DFT results

rev-vdW-DF2 predicts that the band of the antisymmetric Si-O stretch of OH bonded to Si (mixed with the bend of OH bonded to Si; one mode per cell) at the reacting site before the step O-H* + HfCl4 → O-HfCl3* + HCl on OH-terminated amorphous SiO$_2$ (4.1 OH nm⁻²) (1.5 nm² surface cell) (remark: not checked against measurements; one small patch, and a learned potential made the glass) has an I$_{IR}$ per cell (E ⊥ surface) of 6.4 km/mol.